Calculated properties

r2SCAN shifted to the HSE06 gap gives V2AgO6 [P-1] a refractive index at 589 nm of 1.67.
r2SCAN+rVV10 shifted to the HSE06 gap gives Ca2GeTe3 [Immm] a refractive index at 589 nm of 3.42.
r2SCAN shifted to the HSE06 gap gives AlCoY3S7 [P63] a refractive index at 589 nm (across c) of 2.47 and a refractive index at 589 nm (along c) of 2.61.
r2SCAN+U shifted to the HSE06 gap gives RuPaCrO6 [P-31c] a refractive index at 589 nm of 1.70.